First-principles data

ordered Sc0.75Al0.25N [P2/m, #10]; r2SCAN meta-GGA; lattice constant a 5.406 Å; lattice constant b 3.111 Å; lattice constant c 10.31 Å
ZnNi3C [Pm-3m, #221], Ga_{Zn} center, sublattice concentration 1/8; HSE06 hybrid DFT (remark: doubtful: it includes the strain energy of another functional's geometry); substitution energy -0.52 eV
Pt5PdSe12 [C2/m], As substituting for Se (site 4 of 4), 1 in 24; TASK; density of states within about 0.4 eV of the Fermi level 0.144 states/eV per atom
W3NbS4Te4 [Pm, #6], As_{S} center (site 2 of 4), sublattice concentration 1/8; MGGAC; density of states within about 0.4 eV of the Fermi level 0.387 states/eV per atom
SnCu8 [I4/mmm, #139], (001) facet, 3.7 Å thick film; r2SCAN meta-GGA; work function 4.50 eV
ordered Fe4NiIn1.5Ga0.5 [Pm, #6]; SOGGA11; density of states within about 0.4 eV of the Fermi level 0.670 states/eV per atom; spin polarisation near the Fermi level -4.62 %; largest spin moment on one atom 2.333 μB
Hg2SiS4 [I-42m], (100) surface, 8.7 Å film; DFT (PBEsol); surface energy 0.21 J/m²
Pt3Se4Te2, neutral Pt vacancy (next to 3 Se and 3 Te) in a sheet, 27-atom cell; HISS; computed widest gap near the Fermi level 0.530 eV; computed gap between filled and empty levels 0.530 eV
BaNbNiAs2 [I-4m2], neutral As vacancy, 25-atom cell; r2SCAN meta-GGA; mean outward shift of the defect site's first shell of neighbours -0.205 Å; largest shift of a host atom 0.426 Å
Al7Au2Sr3 [R-3m, #166]; PET-OMat-S (machine-learned potential); bulk modulus 57 GPa
Hf3Ta4C7 [C2/m]; r2SCAN meta-GGA; density of states within about 0.4 eV of the Fermi level 0.226 states/eV per atom
ZrTi3Se8 [R-3m]; r2SCAN+D3(BJ); volume 23.5 Å³ per atom
URuSn [P-62m]; OFR2; net moment 0.49 μB per atom
SbP [R3m, #160], sheet, 2 layers thick; PET-OMat-S+D3(BJ) (machine-learned potential); cleavage energy 0.92 J/m²
Al3Ti2Hf4C3 [C2/c, #15], neutral Al_{Ti} center, 24-atom host supercell, chemical potentials taken from the elemental phases; PET-OMAD-S (machine-learned potential); defect formation energy 1.99 eV
SnHfZn4O8 [P2/m, #10], neutral V_{O} center (next to 1 Hf and 2 Zn), supercell of 28 atoms; HSE06 hybrid DFT; mean outward shift of the defect site's first shell of neighbours -0.157 Å; largest shift of a host atom 0.327 Å